Calculations on AgTe2 in P-3m1 with optB86b-vdW yield an enthalpy of formation of 0.01 eV per atom.